Computed values

Crystal & Symmetry & System & Functional & Result \\
\hline
LuMoO4Cl & P-1 & -1% biaxial strain in the (001) plane & r2SCAN & lowest optical phonon frequency at Γ (imaginary shown as negative) 62.68 1/cm; mean high-frequency relative permittivity 3.636; isotropically averaged refractive index n(λ → ∞) 1.907 \\
ordered HgS$_{0.5}$Se$_{0.5}$ & No. 141 & at p = 2 GPa & SevenNet-l3i5 (machine-learned potential) & lowest optical phonon frequency at Γ (imaginary shown as negative) 33.78 1/cm \\